Computed values

C24H26N2O2Si2 in P-1 by r2SCAN+rVV10 → volume 10 Å³/atom